| formula | symmetry | method | result |
|---|---|---|---|
| GdY3V4O16 | C222 | r2SCAN | nearest-neighbour V–O distance 1.71 Å; nearest-neighbour Y–O distance 2.30 Å; nearest-neighbour Gd–O distance 2.34 Å |
| Ta$_{12}$P$_7$ | #174 | r2SCAN | nearest-neighbour Ta–P distance 2.49 Å |
| BiRb$_2$Cs$_4$As | #187 | r2SCAN+rVV10 | nearest-neighbour Rb–As distance 3.62 Å; nearest-neighbour Rb–Bi distance 3.62 Å; d$_{NN}$(Cs–Cs) 3.74 Å; nearest-neighbour Cs–As distance 3.78 Å |
| HfMnSr$_2$Se$_5$ | #36 | r2SCAN+rVV10 | nearest-neighbour Mn–Se distance 2.44 Å; nearest-neighbour Hf–Se distance 2.62 Å; nearest-neighbour Sr–Se distance 3.04 Å |
| SnPd$_4$Te$_5$ | #12 | r2SCAN+rVV10 | nearest-neighbour Pd–Te distance 2.65 Å; nearest-neighbour Pd–Sn distance 2.71 Å |
| ZnNiCo$_2$C | #123 | r2SCAN | nearest-neighbour Co–C distance 1.87 Å; nearest-neighbour Ni–C distance 1.87 Å; nearest-neighbour Co–Zn distance 2.65 Å |
| ZnRu$_5$W$_2$B$_2$ | #127 | r2SCAN | nearest-neighbour Ru–B distance 2.12 Å; nearest-neighbour Ru–Zn distance 2.55 Å; nearest-neighbour W–B distance 2.55 Å |
| ScCuTe$_2$ | #113 | r2SCAN+rVV10 | nearest-neighbour Cu–Te distance 2.69 Å; nearest-neighbour Sc–Te distance 2.81 Å |